Q: What does r²SCAN+U give for Y2BiFeO7 (space group Imma)?
A: The occupation n_3d per Fe atom is 5.6, the DOS-weighted average of E − E_VBM over occupied Fe 3d states is -5.82 eV, the occupation n_2p per O atom is 5.0 and the DOS-weighted average of E − E_VBM over occupied O 2p states is -3.08 eV.

Task: estimate the r2SCAN meta-GGA result for zirconium titanium hydride (ZrTi2H4) (space group Fd-3m, #227).
Answer: interband part of Im ε(ω) at a photon energy of 0.5 eV 26, interband part of Im ε(ω) at a photon energy of 0.75 eV 35, interband part of Im ε(ω) at a photon energy of 1 eV 48, interband part of Im ε(ω) at a photon energy of 1.25 eV 49, interband part of Im ε(ω) at a photon energy of 1.5 eV 50 and interband part of Im ε(ω) at a photon energy of 2 eV 18

Q: What does r²SCAN+rVV10 give for PuCsH2Cl8 (space group P-1, #2)?
A: The electron density-of-states effective mass is 25 m0, the CB effective density of states at room temperature is 3.1e+21 cm⁻³, the spacing of the two lowest conduction bands in the spin channel of the CBM is 0.23 eV, the hole mass is 31 m0, the valence band DOS mass is 13 m0 and the VB effective density of states at room temperature is 1.2e+21 cm⁻³.

Q: What does r2SCAN meta-GGA give for TaAsO4 (space group Pc, #7)?
A: The ΔE_hull is 59 meV per atom, the cohesive energy per atom is 5.97 eV per atom, the calculated density is 6.85 g/cc and the heat of formation with spin-orbit effects included is -2.269 eV per atom.

Q: What does r2SCAN meta-GGA give for La4Rh2Pd5 intermetallic (space group P2/m, #10)?
A: The interband part of Im ε(ω) at a photon energy of 3 eV is 16 and the interband part of Im ε(ω) at a photon energy of 5 eV is 8.7.

Task: estimate the r2SCAN meta-GGA result for Fe3Pt2 intermetallic (space group P4/mmm, #123).
Answer: reflectivity (450 nm) 58 %, reflectivity (550 nm) 60 %, reflectivity (633 nm) 58 % and reflectivity (650 nm) 57 %

Q: What does r²SCAN+rVV10 give for BaRhGa (space group P4/nmm)?
A: The reflectance dip wavelength is 580 nm and the minimum reflectance of the dip is 45 %.

Q: What does r2SCAN meta-GGA give for zirconium molybdenum boride (ZrMoB3) (space group Cmcm, #63)?
A: The hyperbolic bandwidth is 0.00 eV and the average imaginary part of the interband relative permittivity (800–2500 nm) is 36.

Q: What does r²SCAN+rVV10 give for francium sodium lutetium iodide (Fr2NaLuI6) (space group Fm-3m, #225)?
A: The theoretical band gap E_g is 3.8 eV.

Q: What does r²SCAN+rVV10 give for C4H20I8N2O4Sb2 (space group P21/c)?
A: The occupation n_5p per Sb atom is 2.1, the DOS-weighted average of E − E_VBM over occupied Sb 5p states is -3.67 eV, the occupation n_2p per C atom is 2.8, the DOS-weighted average of E − E_VBM over occupied C 2p states is -6.60 eV, the occupation n_2p per O atom is 5.0 and the DOS-weighted average of E − E_VBM over occupied O 2p states is -5.49 eV.

Q: What does r2SCAN meta-GGA give for MoZn5Al8 intermetallic (space group I-4m2, #119)?
A: The orbital-resolved DOS at E_F for Mo 4d (eV⁻¹ per Mo atom) is 0.83, the orbital-resolved DOS at E_F for Zn 3d (eV⁻¹ per Zn atom) is 0.010 and the orbital-resolved DOS at E_F for Al 3p (eV⁻¹ per Al atom) is 0.21.

Task: estimate the r2SCAN meta-GGA result for Mg4NiCu intermetallic (space group P6_222, #180).
Answer: shear modulus 32.9 GPa, Young's modulus E 84.6 GPa, Poisson's ratio 0.29, calculated density 3.53 g/cc, bulk modulus −V(∂P/∂V) 66.3 GPa and A^U 0.69